Calculated properties

Within transition-state theory on rev-vdW-DF2//r²SCAN+rVV10 (no better than guessing on published processes), the initial uptake of Hf(NO3)4 after the inhibitor bis(dimethylamino)dimethylsilane (100 Pa; a layer with a one-molecule gap in each cell wherever it stays) on clean W(110) vs. a-Si3N4 bearing 4.3 NH2/nm² and 4.3 NH/nm² (precursor pressure of 10 Pa) (remark: this method missed its lab check on sticking probabilities; first steps on ideal surfaces, not a film's selectivity; one patch of a glass that a learned potential made; the slab has a lower form; this approach missed its lab check on selectivity; uptake on Si3N4 may be too high; uptake on W(110) may be too high) is found to have a log10(R_W(110)/R_Si3N4) for uptake at 250 °C of 2.7 and a log10(R_W(110)/R_Si3N4) for uptake at 350 °C of 3.4.